Calculated properties

compound; functional; remark; electronic energy of reaction [eV]; Gibbs reaction energy at 200 °C, all gases at 1 bar each [eV]; Gibbs reaction energy at 300 °C, all gases at 1 bar each [eV]; Gibbs reaction energy at 400 °C, all gases at 1 bar each [eV]
the reaction Ti(CH3)2Cp2(g) + 2 SiH4(g) → TiSi2(s) + 4 C2H2(g) + 4 CH4(g); rev-vdW-DF2; this method missed its lab check, putting depositions too far uphill; 4.48; 0.92; 0.16; -0.60